Calculated properties

## HfIn2SiO7 [No. 8], (010)-oriented surface, 4.4 Å film
r²SCAN results
ionization potential: 6.49 eV